Computed values

* gas-phase dissociative ionization e⁻ + In(dmae) → In⁺ + dmae + 2 e⁻, dmae: 2-dimethylaminoethoxo: r2SCAN-D4//ωB97X-D3(BJ) (remark: not checked against measurements) 0 K thermochemical limit for the reaction 9.45 eV
* a-InGaZnO4 obtained at a quenching rate of 3 K ps⁻¹, O atom (bonded to 1 In, 1 Ga and 1 Zn; 3.17 Å from the defect) at interstitial H (charge +1; as a hydroxyl; nearest metals Zn at 2.4 Å, Zn at 2.5 Å, In at 2.6 Å, In at 2.8 Å and Ga at 3.3 Å): HSE06 on r2SCAN geometries (remark: such values missed their lab check; a learned potential made the glass) nuclear quadrupole coupling constant C_Q of ¹⁷O -4.06 MHz
* Mo (110), bare, full inhibitor layer of trimethoxy(phenyl)silane (bound by SiPh(OMe)3 → SiC9H13O3* + ½ H2), surface cell area 1.54 nm², 1.3 molecules nm⁻²: RPBE//r2SCAN+rVV10 (remark: r2SCAN+rVV10 missed its lab check on layers' densities and losses) mean ΔEr per molecule -0.58 eV, reaction energy of re-inserting the least stable molecule into the layer -0.21 eV
* the gas-phase ion-pair formation e⁻ + ZrF(OH) → Zr(OH)⁺ + F⁻ + e⁻: ωB97M-V//ωB97X-D3(BJ) (remark: not checked against measurements; a ground state's spin is unsure) 0 K thermochemical limit for the reaction 9.45 eV
* amorphous oxide of Ga and Zn in the atomic ratio 1:1, O atom (bonded to 2 Ga and 1 Zn; 2.81 Å from the defect) at interstitial H (charge -1; as H on metal; nearest metals Zn at 1.6 Å, Ga at 2.2 Å, Ga at 2.4 Å, Ga at 2.9 Å and Ga at 3.0 Å): DFT-r2SCAN (remark: not checked against measurements; a learned potential made the glass; usually not the lowest form at this charge; without the cell's charged background, about 0.2 eV higher per unit of positive charge; with the core hole its sign may differ) O 1s binding energy shift in the initial-state approximation, relative to the O mean in the pristine film 0.10 eV, O 1s BE shift (initial state only, same atom, defective minus pristine) 0.00 eV
* bare (110)-oriented tungsten surface, surface W atom (bonded to 10 W, and to O and C of the adsorbate; 0.2 Å above the adsorbate-free surface's top heavy atom) beside intact adsorbed CO2, coverage = 0.88/nm2: r2SCAN+rVV10 (remark: at best metastable, as a reacted form is lower) shortest W-W bond distance 2.70 Å, largest bond length d(W–W) 3.24 Å, d(W–O_ads) 2.10 Å, d(W–C_ads) 2.35 Å
* 4H-SiC, Cl_{C}, at the h site of C, total magnetic moment 0 μ_B for q = +1 and 1 μ_B for q = 0: DFT-r2SCAN (remark: the spin is unsure; a lower electronic state was found; the carrier changes its orbital on the way; from an extrapolated curve; such barriers missed their lab check, and real ones can be far lower) ΔEb for electron capture, q = +1 (classical, from potential energy curves along the configuration coordinate) 0.00 eV, Marcus barrier for electron capture in charge state +1 0.00 eV, Marcus-theory energy barrier to hole capture, initial charge 0 0.81 eV
* reaction SiF4(a) → SiF3(a) + F(a) on IrSi(011), Si termination, b < a < c axis convention: optB88-vdW//rev-vdW-DF2 (remark: not checked against measurements) reaction energy for separately adsorbed reactants and products -1.25 eV
* gas-phase DEA reaction C2H3F + e⁻ → C2H3⁻ + F, parent molecule: fluoroethylene: ωB97M-V//ωB97X-D3(BJ) (remark: not checked against measurements) 0 K thermochemical limit for the reaction 4.66 eV
* ionizing collision of an electron with a free MoH3 molecule producing MoH2 + H⁺ + 2e: r2SCAN-D4//ωB97X-D3(BJ) (remark: not checked against measurements) 0 K thermochemical limit for the reaction 16.04 eV
* a-In–Ga–Zn–O with cation ratio In:Ga:Zn = 1:1:4, Zn atom (neighbours O at 1.92, 2.01 and 2.01 Å; H at 1.66 Å; nearest metal Zn at 2.57 Å; 1.66 Å from the defect) at interstitial H (charge -1; as H on metal; nearest metals Zn at 1.7 Å, Zn at 1.8 Å, Zn at 2.4 Å, Zn at 2.6 Å and Zn at 2.6 Å): HSE06 ΔSCF on r2SCAN geometries (remark: not checked against measurements; a learned potential made the glass; usually not the lowest form at this charge; without the cell's charged background, about 0.2 eV higher per unit of positive charge) ΔEB(Zn 2p) with respect to the pristine-film Zn average 0.20 eV
* the reaction SiCl3* → SiCl2* + Cl* on Si-terminated hexagonal MoSi2(10-11): rev-vdW-DF2 (remark: this method missed its lab check; the saddle is mainly another motion than the bond's breaking) transition-state energy relative to the adsorbed reactant 0.33 eV
* P at the Σ5 (210)[001] symmetric tilt grain boundary in fcc Ir, one solute atom per 0.83 nm²: RPBE (remark: the same calculation in r2SCAN missed its lab check) segregation energy at the preferred site with respect to the substitutional position in bulk Ir (negative = exothermic) -1.97 eV
* wurtzite Al0.83Sc0.17N with 2.08% In on the cation sublattice, stress-free, Al39Sc8InN48 SQS supercell, one configuration: DFT-PBEsol κ⊥ (static, perpendicular to c, fixed strain) 9.23, static relative permittivity εr along c at constant strain 11.57
* SiO2 on Si(001) under 1.5% biaxial compression, Si dangling bond (backed by three Si, a model of the Pb1 centre) near the interface, z = 1.0 Å into Si, with z = 0 at interface 1: TASK (remark: one site in one model; the same calculation in HSE06 failed its lab check) effective correlation energy U_eff at charge state 0 1.03 eV
* gas-phase reaction SiMeCl3 + NH3 → SiMeCl2(NH2) + HCl: PBE0-D3(BJ) heat of reaction at 298 K (ΔH, negative if exothermic) 28.7 kJ/mol, entropy change of the reaction at 298 K and 1 bar 13 J/(mol K)
* sinoite (Si2N2O), interstitial Sn (Sn_{i}) diffusion, path: the lowest for long-range travel along one line, charge 0: DFT-PBEsol (remark: not checked against measurements) lowest eigenvalue of the saddle-point elastic dipole tensor relative to the orientation-averaged ground state (positive for lattice expansion) 1.5 eV, intermediate principal component of the activation elastic dipole, saddle point minus orientation-averaged ground state (positive if it expands the crystal) 6.7 eV, maximum eigenvalue of the elastic dipole difference P_saddle − ⟨Pgs⟩, with ⟨ ⟩ the average over orientations (positive = expansive) 15.9 eV
* reaction Co(CH3C(O)CHC(CH2)O)(acac)2* → Co(acac)2* + CH3C(O)CHC(CH2)O* on Si-terminated CoSi2(111), acac: acetylacetonate: optB88-vdW//rev-vdW-DF2 (remark: this method puts whole depositions too far uphill) reaction energy for separately adsorbed reactants and products -0.56 eV
* MgO [Fm-3m], [110] tensile deformation with full transverse and shear relaxation: DFT-r2SCAN (remark: past the first instability in r2SCAN) σ_true at 17.5% tensile strain 32.3 GPa, σ_true at 20% tensile strain 33.6 GPa, σ_true at 22.5% tensile strain 34.6 GPa, σ_true at 25% tensile strain 35.0 GPa, σ_true at 27.5% tensile strain 35.1 GPa, σ_true at 30% tensile strain 34.9 GPa
* dehydrated a-SiO2 (strained, exposed Si sites, 1.4 free OH nm⁻²), Si atom (bonded to O and 3 C) of intact adsorbed SiMe3(OMe), coverage = 0.69/nm2: r2SCAN ΔSCF on r2SCAN+rVV10 geometries (remark: not checked against measurements; one small patch, and a learned potential made the glass; the surface is metastable, as it has a lower form) core-level Si 2p3/2 binding-energy shift (relative to Si bonded to O and 3 C in gaseous SiMe3(OMe)) 1.52 eV, initial-state part of the Si 2p3/2 shift (relative to Si bonded to O and 3 C in gaseous SiMe3(OMe)) 2.23 eV, final-state (screening) part of the Si 2p3/2 shift (relative to Si bonded to O and 3 C in gaseous SiMe3(OMe)) -0.71 eV
* gaseous SiF(NH2)2, name: diamidofluorosilicon: B2GP-PLYP-D3(BJ)//ωB97X-D3(BJ) (remark: not checked against measurements) vertical ionization energy 7.97 eV, IP_ad 6.30 eV, vertical electron affinity (VEA) 0.43 eV, EA (adiabatic) 1.03 eV, vertical detachment energy of the anion 2.08 eV
* amorphous HfO2 with 6.7 OH per nm², Cl atom (bonded to B; accepting an H bond from O; one of 2 alike) of intact adsorbed BCl3, coverage 0.84 per nm²: r2SCAN+rVV10 (remark: one small patch, and a learned potential made the glass; a bond of the surface opens) bonded Cl–B distance 1.85 Å, d(H···A) of the H-bond accepted from O 2.35 Å, height along the surface normal, measured from the adsorbate-free slab's topmost heavy atom 1.0 Å
* a free-standing (001) film of 6 cation layers cut from antipolar orthorhombic (Pbca) ZrO2, indexed on a 10.1 × 5.3 × 5.1 Å cell, at +3% biaxial strain, bare: PBEsol on r2SCAN+rVV10 geometries (remark: not checked against measurements) surface formation energy (mean of both faces, relative to the equally strained crystal) 1.48 J/m², E − E_bulk(monoclinic P21/c, unstrained) 570.2 meV per cation, E_bulk(parent crystal, same strain) − E_bulk(monoclinic P21/c, unstrained) 136.2 meV per cation, magnitude of the vacuum-level offset between the two faces 0.00 eV
* H at the coincidence interface of Mo(110) with N-terminated wurtzite AlN(000-1), one solute atom per 0.84 nm², matched at 6:5 surface cells, rotated by 19.5°, AlN strained by 1.4% and -0.6%: DFT-PBEsol (remark: the same calculation in r2SCAN missed its lab check; an idealized interface, with no sites tried inside the AlN; includes a transfer of charge that parted faces wouldn't have) Rice-Wang embrittlement energy per solute atom, signed negative for embrittlers and positive for cohesion enhancers, solute ending up on the AlN fracture surface -2.64 eV